When Cs2RbTlCl4 [I4/mmm] (+1% uniaxial strain along [001]) is calculated with SCAN+rVV10, the calculated minimum direct band gap is 4.255 eV.
When InCu4La [F-43m, no. 216] is calculated with DFT (PBEsol) (remark: doubtful: the gap is so narrow that the bands may be crossed or inverted), the calculated minimum direct band gap is 0.607 eV.
When TiSiC2 [P3m1, no. 156] is calculated with DFT-LDA, the calculated minimum direct band gap is 1.027 eV.
We ran mBJ on B7N4P3 [I-4m2, no. 119] and found that its calculated minimum direct band gap is 1.809 eV.
We ran GW (G0W0 from HSE06) on mercury(I) iodide (HgI) [I4/mmm, no. 139] and found that its calculated minimum direct band gap is 3.015 eV.
We ran hybrid DFT (HSE06) on SnHf2SiO8 [Immm] and found that its calculated minimum direct band gap is 3.842 eV and its direction-averaged hole mass mh (harmonic mean) is 1.550 mₑ.
We ran HISS on GaBiO3 [Cm, no. 8] (at 9 GPa) and found that its calculated minimum direct band gap is 4.383 eV.
We ran hybrid DFT (HSE06) on Al2Ga5SbAs6 [R3m, no. 160] and found that its calculated minimum direct band gap is 0.574 eV.
When Mg2Zn3O5 [Cm] (on the lattice of Cd2Zn3O5) is calculated with hybrid DFT (HSE06), the calculated minimum direct band gap is 2.864 eV. Experimentally, Zn0.6Mg0.4O (alloy, wurtzite, P63mc) has an optical gap of 4.35 eV (film, 298 K, direct-gap plot, excitonic edge, barrier layer, optical transmittance).
When CdZnGa4O8 [R3m] (on the lattice of CdZnIn4O8) is calculated with hybrid DFT (HSE06), the calculated minimum direct band gap is 1.867 eV.
When Zn4Cd2MgO7 [Cm, no. 8] (+1% biaxial strain in the (001) plane) is calculated with AM05, the calculated minimum direct band gap is 0.722 eV.
We ran PBEsol+SOC on barium disulfide (BaS2) [I4/mcm, no. 140] (+1.5% biaxial strain in the (001) plane, other dimensions held) and found that its calculated minimum direct band gap is 1.741 eV.